Pt4Cu3Al [I4/mmm]; r2SCAN; density of states within about 0.2 eV of the Fermi level 0.375 states/eV per atom; shear modulus (Hill average) 65.20 GPa; Young's modulus (Hill average) 177.6 GPa; elastic constant C11 299.4 GPa; elastic constant C12 162.7 GPa; elastic constant C13 198.6 GPa